Computed values

(10-10)-oriented In4Cu5Ni3 surface (P-3m1), 7.4 Å slab / vdW-DF3-opt2 / DOS within ~0.2 eV of EF 0.567 states/eV per atom
(11-20)-oriented Pd2MgSr surface (R-3m), 4.5 Å slab / HSE03 / DOS within ~0.2 eV of EF 0.462 states/eV per atom
(100)-oriented In3ZnBa surface (I4mm), 7.1 Å slab / HSE06 (remark: doubtful) / DOS within ~0.2 eV of EF 0.566 states/eV per atom
PtTaSe3Te (Cm), nanosheet, 3L / HSE06+D3(BJ) / DOS within ~0.2 eV of EF 0.453 states/eV per atom
HfGe2 (Cmcm) / BEEF-vdW / DOS within ~0.2 eV of EF 0.293 states/eV per atom
Au8Sb, (110) film, about 13 Å thick / GGA-PBEsol / DOS within ~0.2 eV of EF 0.393 states/eV per atom
(10-10)-oriented Zr6CN2 surface (P-31m), 19.6 Å slab / LDA / DOS within ~0.2 eV of EF 0.998 states/eV per atom
(11-20)-oriented ZnLaSi surface (P-6m2), 4.2 Å slab / AM05 / DOS within ~0.2 eV of EF 1.004 states/eV per atom